DFT results

[r2SCAN+U] ZnNi2O3(O2) (C2/m) (remark: metallic, and in good metals electrons carry most of the heat): ratio of bulk to shear moduli (K/G) = 1.96, longitudinal sound velocity vL = 4.30 km s⁻¹, transverse acoustic velocity = 2.37 km s⁻¹, Debye velocity = 2.64 km s⁻¹, TD = 334 K, κL,min = 0.91 W/(m·K)
[r2SCAN meta-GGA] triclinic Rb2Pb4O7 (P-1, no. 2): ratio of bulk to shear moduli (K/G) = 2.11, longitudinal sound velocity vL = 2.96 km s⁻¹, transverse acoustic velocity = 1.59 km s⁻¹, Debye velocity = 1.78 km s⁻¹, TD = 198 K, κL,min = 0.48 W/(m·K)
[r2SCAN+rVV10] triclinic C24H24CoN6O4 (P-1, no. 2): ratio of bulk to shear moduli (K/G) = 2.36, longitudinal sound velocity vL = 4.45 km s⁻¹, transverse acoustic velocity = 2.32 km s⁻¹, Debye velocity = 2.59 km s⁻¹, TD = 376 K, κL,min = 1.2 W/(m·K)
[r2SCAN meta-GGA] rhombohedral Sc4Ir2Al (R-3m, no. 166) (remark: metallic, and in good metals electrons carry most of the heat): ratio of bulk to shear moduli (K/G) = 3.25, longitudinal sound velocity vL = 4.79 km s⁻¹, transverse acoustic velocity = 2.24 km s⁻¹, Debye velocity = 2.52 km s⁻¹, TD = 280 K, κL,min = 0.72 W/(m·K)
[r2SCAN meta-GGA] hexagonal CaCdPb (P-62m, no. 189) (remark: metallic, and in good metals electrons carry most of the heat): ratio of bulk to shear moduli (K/G) = 1.76, longitudinal sound velocity vL = 3.25 km s⁻¹, transverse acoustic velocity = 1.85 km s⁻¹, Debye velocity = 2.06 km s⁻¹, TD = 202 K, κL,min = 0.42 W/(m·K)
[r2SCAN+rVV10] monoclinic Bi2InS4Cl (C2/m, no. 12): ratio of bulk to shear moduli (K/G) = 1.74, longitudinal sound velocity vL = 3.74 km s⁻¹, transverse acoustic velocity = 2.13 km s⁻¹, Debye velocity = 2.37 km s⁻¹, TD = 247 K, κL,min = 0.55 W/(m·K)
[r2SCAN meta-GGA] MgCuAu4Zn2 (R-3m) (remark: metallic, and in good metals electrons carry most of the heat): ratio of bulk to shear moduli (K/G) = 5.19, longitudinal sound velocity vL = 3.46 km s⁻¹, transverse acoustic velocity = 1.36 km s⁻¹, Debye velocity = 1.54 km s⁻¹, TD = 183 K, κL,min = 0.55 W/(m·K)
[r2SCAN+U] cubic Sr2CoTiO6 (Fm-3m, no. 225): ratio of bulk to shear moduli (K/G) = 1.62, longitudinal sound velocity vL = 7.75 km s⁻¹, transverse acoustic velocity = 4.51 km s⁻¹, Debye velocity = 5.00 km s⁻¹, TD = 665 K, κL,min = 1.9 W/(m·K)